First-principles data

| Formula | Case | Theory | Remark | net Bader charge of the reacting Hf at the TS [e] | net Bader charge of the reacting H at the TS [e] | net Bader charge of the reacting Si at the TS [e] | net Bader charge of the reacting N at the TS [e] |
|---|---|---|---|---|---|---|---|
| hydroxylated m-HfO2(-111) with 2.3 terminal and 2.3 bridging OH per nm² | reaction O-H* + O-SiH(NMe2)2* → (O)2SiH(NMe2)* + HNMe2 (later ligand exchange; following O-H* + SiH(NMe2)3 → O-SiH(NMe2)2* + HNMe2; the grafted Si is bonded to one O of the surface), lateral cell size 1.31 nm² | r2SCAN+rVV10 | other bonds change too; charges from the smooth valence density | 2.62 | 0.57 | 3.06 | -1.45 |